Computed values

gas-phase dissociative electron attachment e⁻ + HiPr-fmd → iPr-fmd⁻ + H, parent molecule: N,N'-diisopropylformamidine by B2GP-PLYP-D3(BJ)//ωB97X-D3(BJ) (remark: not checked against measurements) => thermochemical threshold at 0 K 2.05 eV